First-principles data

added boron atom in amorphous TiN, in one cell, at the most stable site, with nearby atoms N 1.48, Ti 2.23, Ti 2.43, Ti 2.44, Ti 2.48, Ti 2.58, Ti 2.63, Ti 2.67, Ti 2.83 Å away; DFT-r2SCAN (remark: a learned potential made the glass); partial charge on boron from Bader analysis -0.45 e; approximate partial atomic volume of boron 1.0 Å³; maximum host-atom displacement (Ti atom) 1.09 Å
an extra B atom in amorphous Al60Ti40, in one cell, at the most stable site, with nearby atoms Al 2.18, Al 2.23, Ti 2.34, Ti 2.38, Ti 2.41, Al 2.42, Ti 2.42, Al 2.44 Å away; DFT-r2SCAN (remark: a most stable site has a host atom moved to another place, and a lower one may have been missed; a learned potential made the glass); partial charge on boron from Bader analysis -2.94 e; approximate partial atomic volume of boron -6.5 Å³; change in supercell magnetic moment upon B insertion -1.15 μB; maximum host-atom displacement (Al atom) 1.65 Å
AuAl2 (space group Fm-3m), B trapped at a vacancy of Au, B next to 8 Al; DFT-r2SCAN; q_Bader(B) -2.96 e; B Bader volume 25.7 Å³
Pd2Si (space group P-62m, hexagonal), bound B–vacancy pair, with the vacancy on the Si site,, minimum-energy V_Si site, B neighbors: 9 Pd; DFT-r2SCAN; q_Bader(B) 0.04 e; B Bader volume 7.9 Å³